First-principles data

Mg15Zr [P-6m2]
functional: r2SCAN
spectral width of the indefinite-permittivity range: 0.00 eV
average imaginary part of the interband relative permittivity (800–2500 nm): 76

Rb [Fddd]
functional: r2SCAN
spectral width of the indefinite-permittivity range: 0.00 eV
average imaginary part of the interband relative permittivity (800–2500 nm): 0.35

La3Pd7Cu2 [R-3m]
functional: r2SCAN
spectral width of the indefinite-permittivity range: 0.00 eV
average imaginary part of the interband relative permittivity (800–2500 nm): 40

Mg7In [I4/mmm]
functional: r2SCAN
spectral width of the indefinite-permittivity range: 0.00 eV
average imaginary part of the interband relative permittivity (800–2500 nm): 67